Calculated properties

gaseous FeI2⁻, anion of: iron diiodide by ωB97M-V//ωB97X-D3(BJ) => ground-state spin multiplicity 4
(3 NH₂ + 1 NH₃) per 4 top Al atoms on AlN(0001), reaction NH2* + BuSH → SBu* + NH3 (BuSH = butanethiol), 1.00 nm² cell by optB88-vdW//r2SCAN+rVV10 (remark: not checked against measurements; the polar slab has an unscreened field) => reaction energy (from the separated reactants to the adsorbed products) -0.14 eV, reaction energy (from the separated reactants to the separated products) 0.18 eV, desorption energy of the gaseous product 0.32 eV
pristine Ru(0001), reaction [C5H14NSi]* + Ru(dmpd)2 → dmpd* + [C5H14NSi]Ru(dmpd)* (Ru(dmpd)2 = bis(2,4-dimethylpentadienyl)ruthenium) at a full inhibitor layer of (dimethylamino)trimethylsilane (bound by SiMe3(NMe2) → SiC5H14N* + ½ H2; 1.9 per nm²), 1.57 nm² cell, gas at 10 Pa by transition-state theory on r2SCAN+rVV10 (remark: not checked against measurements; from a constrained structure, not a true saddle; with estimated vibrations) => log10 of the prefactor of the reaction from the adsorbed state in s⁻¹ (250 °C) 12.3, log10 of the rate constant of the reaction from the adsorbed state in s⁻¹ (250 °C) -18.6
O atom adsorbed on Ir(111) at a F precoverage of 13.6 nm⁻², 1.03 nm² cell by r2SCAN+rVV10//rev-vdW-DF2 (remark: the same calculation in rev-vdW-DF2 missed its lab check on clean surfaces) => formation energy (against H2O(g) and H2(g)) 1.48 eV, change in adsorption energy from the clean surface (positive if weaker) 1.05 eV
fluorinated α-Al₂O₃(0001) with 15.3×10¹⁴ F/cm², reaction Al* + 3 F* + SiBr4(g) → Al vacancy + AlF2Br(g) + SiFBr3(g) at a top Al atom (originally bonded to 3 O and 3 F), 1.37 nm² cell by RPBE//r2SCAN+rVV10 (remark: r2SCAN+rVV10 missed its lab check on which materials etch) => overall reaction energy per atom removed 2.18 eV
gas-phase reaction AlH2Et → AlH2 + Et by PBE0-D3(BJ) (remark: not checked against measurements) => bond dissociation enthalpy at 298 K 303.3 kJ/mol, reaction entropy at 298 K and 1 bar 164 J/(mol K)
abstraction reaction WOCl₄ + CH₃ → WOCl₃ + CH₃Cl in the gas phase by ωB97X-D3(BJ) => Hirshfeld charge on the W in the first product 0.63 e, C-Cl distance (new bond in the second product) 1.77 Å, C-Cl Mayer bond order (new bond in the second product) 0.97, Hirshfeld charge on the C in the second product -0.08 e
amorphous 3:1:1 indium-gallium-zinc oxide, O atom (bonded to 1 In and 2 Ga at 1.85 to 2.10 Å), defect-free, quenched sample 4 by LAK on r2SCAN geometries (remark: such values missed their lab check; a learned potential made the glass) => quadrupole coupling C_Q of ¹⁷O 5.78 MHz
pristine anatase TiO₂(101), Cl atom (in Cl2Hf; bonded to Hf) of the adsorbed product of the step HfCl3* → HfCl2* + Cl* (earlier: HfCl4 dissociates at its bond to Cl), coverage 0.86 per nm² by r2SCAN on r2SCAN+rVV10 geometries (remark: the product may have lower forms) => Bader charge of Cl (ground state) -0.61 e, Bader charge of Cl (with the core hole, counting its charge) 0.11 e, adsorbate's gain of Bader electrons with the core hole (which overstates the charge transfer) 0.26
Mo3Al (Pm-3n), Cu on Mo's site by r2SCAN meta-GGA (remark: not checked against measurements) => formation energy relative to that of Cu's most stable site (extreme Mo-rich limit, where a native defect costs no energy) 2.33 eV, formation energy relative to that of Cu's most stable site (extreme Al-rich limit, where a native defect costs no energy) 0.00 eV, formation energy relative to that of Cu's most stable site (chemical potentials midway between their two extremes) 0.95 eV
clean Cu(111) surface after uptake of 27.3 H atoms/nm², removal of one surface atom as CuH(g), 0.66 nm² cell by r2SCAN+rVV10 (remark: not checked against measurements; a rebuilt layer, which a real surface needn't reach; an upper bound) => removal energy (at the easiest site found, with any ligands taken from the surface) 3.79 eV
polar orthorhombic (Pca21) Hf₀.₅Zr₀.₅O₂ with Y on 6.25% of the cation sites and F on 3.12% of the anion sites, stress-free, one quasi-random Hf15Zr15Y2O62F2 cell by r2SCAN+rVV10 => mean Bader charge of Y 2.26 e, mean Bader charge of Hf 2.73 e, mean Bader charge of Zr 2.69 e, mean Bader charge of O -1.36 e, mean Bader charge of F -0.82 e